DFT results

* beta-CrHgO4: PBE density 5.53 g/cm3, energy relative to the most stable decomposition products 5 meV atom⁻¹, E_coh per atom 4.07 eV per atom; vs measured: CrHgO4 (monoclinic): density = 6.06 g/cm³ (298 K)